[r2SCAN+rVV10] monoclinic FeNb2S4 [Cc]: magnetic moment = 0.00 μB per atom
[r²SCAN] cubic Mn4Ni5As4 [P-43m]: magnetic moment = 1.25 μB per atom
[GGA-PBE] hexagonal Ta2AlB6 [P6/mmm]: magnetic moment = 0.00 μB per atom
[GGA-PBE] tetragonal Li2NpAs2 [I4/mmm]: magnetic moment = 0.00 μB per atom
[r2SCAN+rVV10] rhombohedral K2Y2GeTe5 [R3m]: magnetic moment = 0.00 μB per atom
[r²SCAN] 1111-type SrFeAsF: magnetic moment = 0.00 μB per atom
[r2SCAN+rVV10] orthorhombic V4TeS8Br4 [Pmmn]: magnetic moment = 0.00 μB per atom
[GGA-PBE] LaCe3N [Pm-3m]: magnetic moment = 0.00 μB per atom
[GGA-PBE] cubic zirconium oxysulfide: magnetic moment = 0.00 μB per atom
[GGA-PBE] α-arsenic tritelluride: magnetic moment = 0.00 μB per atom
[GGA-PBE] cubic Li4Al3F13 [P-43m]: magnetic moment = 0.00 μB per atom
[r2SCAN+rVV10] orthorhombic BaGeO2Te [Pma2]: magnetic moment = 0.00 μB per atom
[GGA-PBE] double perovskite Sr2CaMoO6: magnetic moment = 0.00 μB per atom
[r2SCAN+U] tetragonal Mo2ClF5 [I-4m2]: magnetic moment = 0.00 μB per atom
[r2SCAN+U+rVV10] RbNaMn2O4 [Pmmn]: magnetic moment = 0.00 μB per atom
[r2SCAN+U] tetragonal LiNi2FeO4 [I-4m2]: magnetic moment = 0.00 μB per atom
[r²SCAN] BaBiBS4 [C2/m]: magnetic moment = 0.00 μB per atom
[r²SCAN] orthorhombic NiCu2 [Immm]: magnetic moment = 0.00 μB per atom
[r²SCAN] rhombohedral Ce5Fe2B6 [R-3m]: magnetic moment = 0.07 μB per atom
[r²SCAN] monoclinic RbNa7Co2O6 [C2/m]: magnetic moment = 0.00 μB per atom
[r²SCAN] hexagonal VF3 (vanadium(III) fluoride) [P6/mmm]: magnetic moment = 0.50 μB per atom
[r²SCAN] cubic Rb2HfTeO6 [Fm-3m]: magnetic moment = 0.00 μB per atom
[r2SCAN+rVV10] orthorhombic YTiS3 [Pnma]: magnetic moment = 0.20 μB per atom
[r²SCAN] tetragonal SiCO4 [I-4]: magnetic moment = 0.00 μB per atom
[GGA-PBE] cubic CsAu (cesium auride) [F-43m]: magnetic moment = 0.00 μB per atom
[r²SCAN] LaPtIn [Pnma]: magnetic moment = 0.00 μB per atom
[r²SCAN] zeta-V4C3: magnetic moment = 0.00 μB per atom
[r2SCAN+U] Mg2Ni2MnF10 [P42/mnm] (remark: the magnetic order is undecided): magnetic moment = 0.00 μB per atom
[r2SCAN+U+rVV10] trigonal VTcBr6 [P-31m]: magnetic moment = 0.00 μB per atom
[GGA-PBE] trigonal PdPtF6 [P-31c]: magnetic moment = 0.00 μB per atom; vs lab value: PdPtF6 (LiSbF6 type, R-3): saturation moment per atom 0.212 μB (4.2 K, magnetization vs 1/H)
[GGA-PBE] tetragonal KPdBi2 [P4/nmm]: magnetic moment = 0.00 μB per atom
[r²SCAN] hexagonal K3Ba3VAs4 [P6_3mc]: magnetic moment = 0.18 μB per atom